{"formula": "La4RhAg", "sg": "C2/c", "xc": "r2SCAN", "principal component of the electric field gradient at the rhodium site [×10²¹ V/m²]": 15.9, "electric field gradient asymmetry η at the rhodium nucleus": 0.42, "principal component of the electric field gradient at the silver site [×10²¹ V/m²]": -3.26, "electric field gradient asymmetry η at the silver nucleus": 0.31}
{"formula": "hexagonal antiperovskite Ba3SbN", "sg": "P63/mmc", "case": "Tm on Ba's site, in the growth that favours it most", "xc": "r2SCAN+rVV10 with HSE06 band edges", "remark": "further charges may be stable", "ΔHf (EF = E_VBM + Eg/2) [eV]": 1.43}
{"formula": "tetragonal La-1111", "xc": "HSE06", "computed smallest valence-to-conduction band separation at the same k-point [eV]": 1.32}
{"formula": "In₃AlAs₄", "sg": "P4̄3m, no. 215", "case": "substitutional Cr impurity at the In site (Cr_In)", "xc": "HSE06", "zero-phonon line for electron capture in charge state 0 [eV]": 0.54, "relaxation energy for electron capture in charge state 0 [eV]": 0.22, "mean phonon energy ħω for electron capture at q = 0 [meV]": 23, "Huang–Rhys factor (lower bound) for electron capture in the 0 charge state": 9.6, "classical electron capture barrier for charge state 0 [eV]": 0.12, "emission peak energy for radiative electron capture in charge state 0 [eV]": 0.32}
{"formula": "Pd₃AuZn₈", "sg": "C2/m, no. 12", "xc": "r2SCAN", "principal component of the electric field gradient at the gold site [×10²¹ V/m²]": -16.9, "electric field gradient asymmetry η at the gold nucleus": 0.01, "size of the Au NMR quadrupolar coupling CQ [MHz]": 224, "highest pure quadrupole resonance frequency of gold [MHz]": 112}
{"formula": "BiTeSe₃", "sg": "P2₁/m, no. 11", "case": "hole-type charge carriers", "xc": "r2SCAN + SOC", "remark": "The undoped crystal's own electrons and holes change the coefficient by 10 μV/K or more up to 10²¹ per cm³ at 300 K, up to 10²¹ at 600 K and up to 10²¹ at 900 K, and the second set's often at heavier doping and lower temperature too. Those values, of which some even have their sign reversed, hang on the overlap, and on giving electrons and holes the same relaxation time. r2SCAN can close a real gap. HSE06 gives these bands no gap", "absolute Seebeck coefficient S(T = 300 K) at doping level N = 1e+18 cm⁻³ [uV/K]": 0, "absolute Seebeck coefficient S(T = 300 K) at doping level N = 1e+19 cm⁻³ [uV/K]": 0, "absolute Seebeck coefficient S(T = 300 K) at doping level N = 1e+20 cm⁻³ [uV/K]": 1}
{"formula": "Y₂NiP", "sg": "P2₁/m, no. 11", "xc": "r2SCAN", "ΔHf [eV per atom]": -1.03}
{"formula": "low quartz (silica)", "case": "N-F pair (N_O–F_O)", "xc": "HSE06", "total magnetic moment in charge state -2 [Bohr magnetons]": 0}
{"formula": "Ni₉Zn₂Al", "sg": "P4/mmm, no. 123", "xc": "r2SCAN + SOC", "magnetocrystalline anisotropy constant [MJ/m³]": -0.015, "E_MAE [meV per magnetic atom]": -0.0013}
{"formula": "FrCuMnF₆", "sg": "P1̄, no. 2", "xc": "HSE06", "computed smallest valence-to-conduction band separation at the same k-point [eV]": 3.57, "computed band gap with SOC [eV]": 3.49}
{"formula": "SrCoN₃", "sg": "C2/m, no. 12", "case": "at 300 K", "xc": "r2SCAN", "lattice thermal conductivity κL [W/mK]": 2.4, "isotope-pure lattice thermal conductivity (LTC) [W/mK]": 2.4, "phonon thermal conductivity κph in grains of size 100 nm [W/mK]": 1.9, "thermal diffusivity of the lattice [mm²/s]": 1.3, "heat-capacity-weighted relative anharmonic linewidth (% of phonon frequency)": 3.2}
{"formula": "Ba8SrAu6", "sg": "R-3", "xc": "r2SCAN+rVV10", "principal component of the electric field gradient at the gold site [×10²¹ V/m²]": -4.68, "electric field gradient asymmetry η at the gold nucleus": 0.16}
{"formula": "Ti₂IrSe₆", "sg": "C2/m, no. 12", "case": "193Ir Mössbauer parameters", "xc": "r2SCAN+rVV10", "quadrupolar splitting for Ir [mm/s]": 1.92, "principal component of the electric field gradient at the iridium site [×10²¹ V/m²]": 12.4, "electric field gradient asymmetry η at the iridium nucleus": 0.11}
{"formula": "Ba2BN2F", "sg": "Pnma", "case": "F on N's site, site 4c at 0.31 0.25 0.74, in the growth that favours it most", "xc": "r2SCAN with HSE06 band edges", "formation energy at the VBM for charge state +2 [eV]": -0.40, "formation energy at the VBM for charge state +1 [eV]": 0.85}
{"formula": "FeCoSi", "sg": "P6₃/mmc, no. 194", "xc": "r2SCAN + SOC", "orbital contribution to the Fe magnetic moment with spins oriented along the c axis [Bohr magnetons]": 0.043, "Fe orbital moment for magnetization along the a axis [Bohr magnetons]": 0.048}
{"formula": "PtIrO₄", "sg": "I4₁md, no. 109", "case": "193Ir Mössbauer parameters", "xc": "r2SCAN", "electric field gradient asymmetry η at the iridium nucleus": 0.70}
{"formula": "Wadsley–Roth Nb₉O₂₁(PO₄)", "sg": "I4̄, no. 82", "case": "substitutional Ta impurity at the Nb site (Ta_Nb), site 2a at 0 0 0, in the growth that favours it most", "xc": "r2SCAN with HSE06 band edges", "remark": "By its imaginary polar vibration the perfect crystal would distort at 0 K, and these numbers are for the undistorted form", "formation energy at the VBM for charge state 0 [eV]": -0.10}
{"formula": "Na₃GdF₇", "sg": "P1, no. 1", "xc": "r2SCAN", "minimum F–F interatomic distance [angstrom]": 2.03, "nearest-neighbour bond length d(Gd–F) [angstrom]": 2.20, "nearest-neighbour bond length d(Na–F) [angstrom]": 2.23}
{"formula": "Sn₂Sb₂Te₄S", "sg": "P3̄m1, no. 164", "case": "conduction electrons", "xc": "r2SCAN + SOC", "remark": "The undoped crystal's own electrons and holes change the coefficient by 10 μV/K or more up to 10¹⁸ per cm³ at 300 K, up to 10¹⁹ at 600 K and up to 10²⁰ at 900 K, and the second set's often at heavier doping and lower temperature too. Those values, of which some even have their sign reversed, hang on the gap, and on giving electrons and holes the same relaxation time. r2SCAN usually makes a gap too narrow. HSE06 gives these bands a gap of 0.11 eV", "largest ratio of power factor to scattering time at 300 K [×10¹⁰ W/(m K² s)]": 18, "largest ratio of power factor to scattering time at 600 K [×10¹⁰ W/(m K² s)]": 54, "largest ratio of power factor to scattering time at 900 K [×10¹⁰ W/(m K² s)]": 89}
{"formula": "TiCoPt₂", "sg": "I4/mmm, no. 139", "xc": "r2SCAN + SOC", "magnetocrystalline anisotropy constant [MJ/m³]": 0.24, "E_MAE [meV per magnetic atom]": 0.085, "anisotropy field [T]": 1.6, "hardness parameter κ": 1.43, "theoretical (BH)_max [kJ/m³]": 29}
{"formula": "Ta₂Nb₅Fe", "sg": "Pbam, no. 55", "xc": "r2SCAN", "antiferromagnetic-to-paramagnetic transition temperature [K]": 214, "speed of the fastest magnons [km/s]": 17, "minimum spin-wave velocity [km/s]": 2.8}
{"formula": "barium hexafluoroiridate(IV)", "sg": "R3̄m, no. 166", "xc": "r2SCAN", "principal component of the electric field gradient at the iridium site [×10²¹ V/m²]": -41.6, "electric field gradient asymmetry η at the iridium nucleus": 0.12}
{"formula": "LiMn(HPO₄)₂", "sg": "P2₁2₁2, no. 18", "xc": "r2SCAN + SOC", "Mn orbital moment for magnetization along the a axis [Bohr magnetons]": -0.006}
{"formula": "Nb₅Ga₁₃", "sg": "Cmmm, no. 65", "xc": "HSE06 + SOC", "Seebeck coefficient S (undoped, DOS scattering, 600 K) [uV/K]": -4, "Seebeck coefficient S (undoped, DOS scattering, 900 K) [uV/K]": 0}